Simulation summary

Formula	Case	Functional	Remark	ΔE_ads relative to the clean surface (positive = weaker adsorption) [eV]
H2 adsorbate on the Si-terminated (011) surface of PtSi (axis setting b < a < c) precovered with 5.1 H atoms per nm²	1.58 nm² cell	r2SCAN+rVV10//rev-vdW-DF2	the same calculation in rev-vdW-DF2 missed its lab check on clean surfaces; an adsorbed state may be short-lived	-0.01